Compound	Symmetry	System	Method	Remark	Result
Ti2TaPd3SiGe2	Pm	-	PBEsol	-	atomic volume 15.1 Å3/atom
CeNi2SiGe	I4mm	(100) surface, 4.1 Å film	PBE	doubtful: the average over energy may be far from the value at the Fermi level itself, and can even change the other way	average DOS within approximately ±0.2 eV of the Fermi level 1.789 states/eV per atom